Simulation summary

## bare Si0.5Ge0.5(100), with buckled dimers (p(2×2)) versus amorphous SiO2 with 4.1 OH per nm², initial uptake of (tert-butyl)phosphine with no inhibitor, precursor partial pressure 10 Pa
transition-state theory on r2SCAN+rVV10 (no better than guessing on published processes) results
remark: this method missed its lab check on sticking probabilities; first steps on ideal surfaces, not a film's selectivity; one patch of a glass that a learned potential made; the limits are for a further step that takes 1 s or no time; the slab has a lower form; this approach missed its lab check on selectivity; uptake on SiO2 may be too low; uptake on bare SiGe may be too low
lower bound on log10 of the ratio of the uptake rate on bare SiGe to that on SiO2 at 400 °C: 15.6
lower bound on log10 of the ratio of the uptake rate on bare SiGe to that on SiO2 at 500 °C: 12.0
lower bound on log10 of the ratio of the uptake rate on bare SiGe to that on SiO2 at 600 °C: 9.2
upper bound of the log10 uptake rate on bare SiGe relative to SiO2 at 400 °C: 20.6
upper bound of the log10 uptake rate on bare SiGe relative to SiO2 at 500 °C: 18.5
upper bound of the log10 uptake rate on bare SiGe relative to SiO2 at 600 °C: 16.9